Calculated properties

formula	system	functional	remark	result
otherwise hydrogen-saturated 2×1 silicon (001) surface	band of the rock of GeH2 bonded to two Ge (mixed with the motion of the slab's own bonds; rock of GeH3 bonded to Ge; one mode per cell) at the reacting site after the step Ge2H6(g) → Ge2H5* + H* (at the two atoms of one dimer (bare Si and bare Ge)), A_cell = 2.4 nm²	rev-vdW-DF2	not checked against measurements; the product may have lower forms; less sure, as it couples to atoms that were held	IR band intensity per simulation cell (electric field along the surface normal) 0.9 km/mol
α-cristobalite SiO2(101) with 4.9 single silanols per nm²	band of the rock of CH3 bonded to O (6 modes per cell) at the reacting site after the step O-H* + Si(nPr)(OMe)3 → O-Si(OMe)3* + C3H8, 1.6 nm² cell	r2SCAN+rVV10	not checked against measurements; the product may have lower forms	IR band intensity per simulation cell (electric field along the surface normal) 9.0 km/mol
bare a-InGaZnO4 (amorphous InGaZnO4) surface	band of the symmetric C-H stretch of CH3 bonded to Ga (one mode per cell) at the reacting site before the step AlMe2* → AlMe* + Me* (earlier: AlMe3 monomer dissociates at its bond to Me), A_cell = 1.2 nm²	GGA-PBEsol	not checked against measurements; one small patch, and a learned potential made the glass; rough, from few k-points	per-cell infrared absorption intensity summed over x and y in the surface plane 2.5 km/mol